Computed values

DFT-r2SCAN predicts that SrBi<sub>6</sub>S<sub>4</sub> (strontium bismuth sulfide) in R-3m, #166 has a mass density of 7.24 g/cm³, an energy above the lowest-energy combination of other phases of 55 meV per atom, a cohesive energy (E<sub>coh</sub>) of 3.08 eV/atom and a N(E<sub>F</sub>) of 0.12 per eV per atom.

In experiments on TiO2 (TiO2(B)), the band gap is 3.0 eV (n-type). DFT-HSE06 gives baddeleyite-type titania in P2<sub>1</sub>/c, #14 a calculated band-gap energy of 3.80 eV.

DFT-r2SCAN gives the Ge3 La1 O13 Sr1 Y3 (0001) surface in P6<sub>3</sub>, #173 a γ<sub>surf</sub> of 0.81 J/m2.

derived from AMSET without the carriers' screening of phonons (r2SCAN's bands fitted to HSE06's, with spin-orbit coupling), and from the phonons' Boltzmann equation (r2SCAN) predicts that Be2Sn2AsP3 in C2 has a peak p-type ZT at 300 K with the calculated lattice thermal conductivity of 0.02.

DFT-r2SCAN predicts that As12 K4 Si7 Sn1 in C2/c, #15 has a shear modulus of elasticity of 19 GPa and a modulus of elasticity of 49 GPa.

r2SCAN with the coupling to phonons predicts that HfZr<sub>7</sub>N<sub>8</sub> (hafnium zirconium nitride) in Fm-3m, #225 has an electronic specific heat coefficient γ calculated with r2SCAN of 22.52 mJ/(mol K²).

DFT-HSE06 predicts that O7 Rb2 Se2 in C2/c, #15 has a calculated band-gap energy of 5.37 eV.

DFT-r2SCAN gives Bi2 Nb5 Si1 in I4/mcm, #140 a mass density of 10.00 g/cm³, an energy above the lowest-energy combination of other phases of 156 meV per atom, a cohesive energy (E<sub>coh</sub>) of 5.29 eV/atom and a N(E<sub>F</sub>) of 0.63 per eV per atom.

DFT-r2SCAN predicts that ScHS in I41md has a shear modulus of elasticity of 86 GPa and a modulus of elasticity of 206 GPa.

perturbation theory (r2SCAN) gives Ge1 Se4 Zn2 in I-42m, #121 (temperature: 900, bands: hse06, carriers: electrons, doping: 19) an AMSET input high-frequency relative permittivity of 6.7.

r2SCAN+rVV10 gives the Al5 As1 P4 (010) surface in Cmc2<sub>1</sub>, #36 a γ<sub>surf</sub> of 1.01 J/m2.

DFT-r2SCAN predicts that WRe8C in P3m1 has a bulk modulus K of 382 GPa.

DFT-r2SCAN predicts that Y<sub>3</sub>RuSe<sub>2</sub> (yttrium ruthenium selenide) in Immm, #71 has a volume per atom of 24.1 A^3/atom.

DFT-r2SCAN predicts that Cs<sub>2</sub>PbGe (cesium lead germanide) in I-4c2, #120 has a shear modulus of elasticity of 6 GPa and a modulus of elasticity of 16 GPa.

DFT-r2SCAN predicts that RuAl<sub>6</sub>Ge<sub>2</sub> (ruthenium aluminum germanide) in P-62m, #189 has a width of the energy window where the principal components of Re ε differ in sign of 0.00 eV, a CIELAB chroma C*<sub>ab</sub> of 5, a color coordinate L* of 81, an a* value of 2, a b* (yellowness/blueness) of -5 and a plasma energy (minimum over polarisation directions) of 4.22 eV.

DFT-r2SCAN predicts that Pd8O4BrCl7 in Pmm2 has a calculated band-gap energy of 0.88 eV.

DFT-r2SCAN gives Ga6 N5 O1 in P3m1, #156 a mass density of 5.97 g/cm³, an energy above the lowest-energy combination of other phases of 150 meV per atom, a cohesive energy (E<sub>coh</sub>) of 4.34 eV/atom and a N(E<sub>F</sub>) of 0.15 per eV per atom.

DFT-PBEsol gives Tm2BeB3C2 in Pmc21 a shear modulus of elasticity of 140 GPa and a modulus of elasticity of 333 GPa.

r2SCAN+rVV10 predicts that Ge3Se2S in P21/m has a formation energy per atom of -0.23 eV/atom.

HSE06, with r2SCAN's spin-orbit correction predicts that Ca2 Ga1 In2 O8 Sc1 in C2/m, #12 has a calculated photodiode band gap of 3.94 eV.

DFT-r2SCAN gives Cu1 Ge1 Li1 Mg1 Te4 in I-4, #82 a mass density of 4.72 g/cm³, an energy above the lowest-energy combination of other phases of 21 meV per atom and a cohesive energy (E<sub>coh</sub>) of 3.05 eV/atom.

Boltzmann equation in r2SCAN+rVV10 gives Bi2 S2 Te1 in R3m, #160 (temperature: 300) an orientation-averaged phonon thermal conductivity at 300 K from r²SCAN Boltzmann transport calculations of 1.74 W/m-K, a lattice thermal conductivity along the least conductive direction at 300 K (BTE, r2SCAN) of 0.88 W/m-K, a highest-to-lowest directional ratio of lattice thermal conductivity κ<sub>l</sub> at 300 K obtained by solving the BTE with r2SCAN force constants of 2.48, an average relative linewidth ⟨Γ/ω⟩ at 300 K from the r2SCAN phonon Boltzmann equation of 4.60 % and a r2SCAN BTE coherent share of κ<sub>lat</sub> at 300 K of 9.98 %.

r2SCAN+rVV10 gives Li4ZnP2 in P63mc a shear modulus of elasticity of 45 GPa and a modulus of elasticity of 105 GPa.

r2SCAN+rVV10 gives Ga7AlSb4As4 in Pm a shear modulus of elasticity of 40 GPa and a modulus of elasticity of 99 GPa.